Within GFN1-xTB (tight binding), Sn2GeSi (C2/m) is found to have a cell volume per atom of 27.6 Å3/atom.
Within GGA-PBEsol, the neutral C_i defect in ScHfZr2N4 (P2/m) (32-site supercell) is found to have a density of states within about 0.4 eV of the Fermi energy of 0.256 states/eV per atom.
Within PET-OMat-S (machine-learned potential), the Cu_Pt defect in PtNi5Ga2 (I4/mmm) (substitution level 1/4) is found to have a substitutional energy of 0.35 eV.
Within GGA-PBEsol, Ta substituting for Hf in Hf2InC MAX phase (P63/mmc) (25% Ta) is found to have a density of states within about 0.4 eV of the Fermi energy of 0.316 states/eV per atom.
PtPd3Cu3(0001) surface (R-3) (d_slab = 8.7 Å) was studied in GGA-PBEsol, where its density of states within about 0.2 eV of the Fermi energy equals 1.056 states/eV per atom.
MgMnGe(100) surface (P4/nmm) (d_slab = 7.7 Å) was studied in GGA-PBEsol, where its surface energy σ equals 1.50 J/m².
Zr2RhAu6 (C2/m) was studied in HSE, where its calculated E_gap equals 0.00 eV.
In2F3(110) surface (C2/m) (d_slab = 8.2 Å) was studied in HSE, where its ionization energy equals 5.65 eV.